## elemental silicon-I, complex of substitutional sulfur and substitutional boron, charge 0, spin 1/2, about C3v symmetry, nucleus: Si with 1 B at 2.02 Å and 3 Si at 2.36 to 2.38 Å, 2.02 Å from the atom with the most spin, mean of 3 alike
PBEsol on HSE06 geometries results
remark: probably depends on the cell's size; the isotropic part lacks core polarization
²⁹Si isotropic hyperfine coupling constant: 8.20 MHz
²⁹Si anisotropic hyperfine parameter b (with A∥ = a + 2b): 0.12 MHz

## 4H-SiC (space group P63mc), Cl on C's site next to a vacancy of C, 4H polytype, charge +2, spin 1/2, on the quasi-cubic site of C and the quasi-cubic site of C, about C1 symmetry, nucleus: Si with 3 C at 1.87 to 1.90 Å and 1 Si at 2.65 Å, with the most spin
HSE06 hybrid DFT results
remark: the isotropic part lacks core polarization
²⁹Si isotropic hyperfine coupling constant: -247 MHz
²⁹Si anisotropic hyperfine parameter b (with A∥ = a + 2b): -32.5 MHz

## β-Si3N4 (space group P63/m), N on Si's site, charge -2, spin 1/2, about C1 symmetry, nucleus: Si with 4 N at 1.73 to 1.78 Å, 2.76 Å from the atom with the most spin
PBEsol on HSE06 geometries results
remark: the isotropic part lacks core polarization
²⁹Si isotropic hyperfine coupling constant: -20.5 MHz
²⁹Si anisotropic hyperfine parameter b (with A∥ = a + 2b): -2.34 MHz

## alpha-quartz silicon(IV) oxide, complex of nitrogen replacing oxygen and aluminum replacing silicon, charge +1, spin 1/2, about C1 symmetry, nucleus: Si with 4 O at 1.59 to 1.65 Å, 4.19 Å from the atom with the most spin
PBEsol on HSE06 geometries results
remark: the isotropic part lacks core polarization
²⁹Si isotropic hyperfine coupling constant: -6.29 MHz
²⁹Si anisotropic hyperfine parameter b (with A∥ = a + 2b): -0.71 MHz